Task: estimate the B2GP-PLYP-D3(BJ)//ωB97X-D3(BJ) result for dissociative ionization of gaseous C₂HF₅ into CF₃CHF + F⁺ + 2 e⁻ by electron impact (parent molecule: pentafluoroethane) (remark: this method's mean absolute error is over its lab check's limit).
Answer: thermochemical threshold energy at 0 K 22.30 eV